First-principles data

B diffusion (q = +1) via O-Si⁴⁺-O around site 34 in thick, rough SiO2/Si(001) interface model C (Si-O-Si bond angles of 150° and 149°)
functional: hybrid DFT (HSE06)
defect formation energy relative to the atom in c-Si and an equally charged host: 2.35 eV
energy change ΔE of the diffusion jump: -1.63 eV
E_mig: 1.77 eV

a (10-11) grain boundary in Ru with C in hole 2 and N in hole 3
functional: DFT (r2SCAN)
average segregation energy per defect: -0.69 eV
boundary energy γ: -1.11 J/m²
grain boundary expansion: 1.01 Å

the insertion of B(OH) into H3C-SiH3
functional: CCSD(T) at the basis limit
ΔE‡ for insertion: 114.23 kJ/mol
reaction energy E_rxn: -202.03 kJ/mol
ΔE_ST of the inserting species: 299.75 kJ/mol

(10-11) grain boundary in Ru with a vacancy at the expanded site
functional: r²SCAN (our DFT code, on a learned potential's structure, mesh ang: 32)
average segregation energy per defect: 0 eV

antimony impurity occupying germanium site 1 in plane 4, surrounded by 4 Ge, at an amorphous Ti0.50Ge0.50 contact on germanium (sample 1)
functional: r²SCAN (VASP, relaxed)
segregation energy E_seg from the bulk: -0.29 eV
ΔΦ_Bn: -0.631 eV
ΔV (doped − undoped): 9.00 Å³

C for Ge in plane 3 (site 3, with 2 Ge and 2 Si as neighbours) at a contact of amorphous Ti0.50(Si,Ge)0.50 on Si0.5Ge0.5, sample 1
functional: DFT (r2SCAN)
ΔV (doped − undoped): -16.1 Å³
residual energy E_res after removing the dopant: 0.00071 eV
magnitude of the residual volume change ΔV_res after dopant removal: 0.23 Å³

antimony impurity occupying silicon site 1 in plane 3, surrounded by 4 Si, at an amorphous Pt0.50Si0.50 contact on silicon (sample 4)
functional: DFT (r2SCAN)
ΔV (doped − undoped): 8.06 Å³
residual energy E_res after removing the dopant: 0.0015 eV
magnitude of the residual volume change ΔV_res after dopant removal: 0.062 Å³

Mo Σ5(310) GB + O_i (site 1, ×2 cell)
functional: r²SCAN (VASP, on a learned potential's structure, cutoff ev: 450, mesh ang: 32, semicore: True)
average segregation energy per defect: -2.12 eV
boundary energy γ: 0.78 J/m²

+3%-strained rhenium (0001) surface with adsorbed O atoms
functional: the mean of r²SCAN and BEEF-vdW
differential O adsorption energy from 1/2 to 1 ML: -3.12 eV
swap energy of the two topmost layers of the oxygen-covered surface: 0.00 eV atom⁻¹

O hopping along O-Si⁴⁺-O in large amorphous SiO2, model E (around 130: Si-O-Si 131° and 149°) at -2.2% strain
functional: hybrid DFT (HSE06)
defect formation energy E_form, taking the atom in crystalline silicon as the reference: 4.59 eV
energy change ΔE of the diffusion jump: 0.05 eV
E_mig: 2.56 eV

oxidative addition of the H3Si–NH2 bond to SiH2
functional: MP2 (Psi4)
prereactive complex binding energy: 98.47 kJ/mol
ΔE‡ for insertion: -48.54 kJ/mol
reaction energy E_rxn: -224.68 kJ/mol

a Σ13(320) grain boundary in Cu with S in hole 1 and S for its roomy atom
functional: PET-MAD (a learned potential, grain ang: 14, relaxed ang: 9)
average segregation energy per defect: -0.73 eV
grain boundary expansion: 1.78 Å

Pb hopping along Si²⁺-S(for O)-Si⁴⁺ at a rough Si(001)/SiO2 interface (across 26: Si-O-Si 159°)
functional: HSE06 (CP2K, on relaxed structures, arrangements: 3)
energy change ΔE of the diffusion jump: 0.140 eV

interstitial B in the amorphous film of an a-Co0.50Si0.50/Si contact (site 1, 1 Co and 3 Si neighbors, sample 1)
functional: a tunnelling model on HSE06 + SOC
decimal logarithm of the specific contact resistivity in ohm cm²: -9.05

a-Ti0.50(Si,Ge)0.50/Si0.5Ge0.5 (wide contact sample 7, dopant: Ga on Ge, plane 3, site 5, NN: 2 Ge, 2 Si)
functional: r²SCAN (VASP, relaxed, k points: 3)
segregation energy E_seg from the bulk: -0.22 eV
ΔΦ_Bn: 0.169 eV
ΔV (doped − undoped): -2.00 Å³

P hopping along Si⁰-Si³⁺-O at a Si(110)/SiO2 interface, model C (entry 40: Si-Si 2.34 Å, Si-O-Si 140°)
functional: HSE06 (CP2K, on relaxed structures, arrangements: 3, test path: True)
E_mig: 1.50 eV

Σ = 19 (116) molybdenum grain boundary
functional: DFT (r2SCAN)
boundary energy γ: 2.141 J/m²
grain boundary expansion: 0.320 Å
area-specific resistance (ASR): 0.824 fΩ m²

In_Si defect with 3 Ti and 2 Si in its coordination shell at site 5 in plane 1 of the Si/a-Ti0.50Si0.50 junction (wide sample 4)
functional: DFT (r2SCAN)
ΔV (doped − undoped): 10.2 Å³
residual energy E_res after removing the dopant: 0.00075 eV
magnitude of the residual volume change ΔV_res after dopant removal: 0.037 Å³

O adsorbed on a Co/Cu/Co(0001) sandwich structure strained by +2%
functional: r²SCAN (our DFT code, four layers)
adsorption energy ΔE_O at θ = 1/4 ML: -3.17 eV

a Σ27(115) grain boundary in Ir with P in hole 1
functional: DFT (r2SCAN)
average segregation energy per defect: -2.92 eV
boundary energy γ: 0.45 J/m²
grain boundary expansion: 0.638 Å

Rh Σ9(221) GB + B_i (site 1) + N_i (site 2) + S_i (site 3)
functional: LDA (CP2K, on a learned potential's structure, mesh ang: 28, transmission mesh ang: 130)
area-specific resistance (ASR): 0.85 fΩ m²

Σ5(210) grain boundary in copper with the host atom at the large-volume site replaced by oxygen and the one at the small-volume site removed
functional: r²SCAN (our DFT code, on a learned potential's structure, cutoff ev: 550, lead ang: 28, mesh ang: 36, transmission mesh ang: 130)
area-specific resistance (ASR): 1.257 fΩ m²

the insertion of AlI into H3CH2Si-OH
functional: ωB97M-V (PySCF)
ΔE‡ for insertion: 53.96 kJ/mol

oxidative addition of the H3Si–GeH3 bond to AlH
functional: CCSD(T) at the basis limit
ΔE‡ for insertion: 49.59 kJ/mol
reaction energy E_rxn: -125.62 kJ/mol